Formula  Space group  Case  Theory  Remark  Result
AuY(100) surface  Cmcm, #63  11.1 Å film  TM  doubtful: it includes the strain energy of another functional's geometry  surface energy per unit area 1.37 J m-2
HgSnS  P21/m  (010) surface, 9.9 Å film  rMS-RPBEl  doubtful: it includes the strain energy of another functional's geometry  surface energy per unit area 0.18 J m-2
TiCuAl6  Cmmm  neutral Cu-on-Ti antisite, 32-atom cell, from the pure elements  r²SCAN+rVV10  -  ΔE$_f$ 1.82 eV
antifluorite CMg$_2$(111) surface  -  9.4 Å film  SCAN  -  E$_{vac}$ − E$_{VBM}$ 3.03 eV
Pd$_{26}$Ta$_9$Zn  I4/mmm, #139  -  r²SCAN+SOC  -  density of electronic states g(E) within roughly 0.4 eV on either side of the Fermi level 0.372 states/eV per atom
Ba$_3$Pt$_7$Sn$_2$  C2/m, #12  Ba$_\text{Pt}^{×}$ (6-fold site), 36-atom cell, from the pure elements  r²SCAN+SOC  doubtful: it includes the strain energy of another functional's geometry  ΔE$_f$ 2.23 eV
Y3GeTe2  P-3m1  -  r²SCAN+SOC  -  density of electronic states g(E) within roughly 0.4 eV on either side of the Fermi level 0.323 states/eV per atom
BeS$_2$Zn  -  film, in (11$\bar{2}$0) orientation,, about 7 Å thick ({110} on the underlying cubic axes), with O for the outermost S  LDA  -  E$_{vac}$ − E$_{VBM}$ 6.20 eV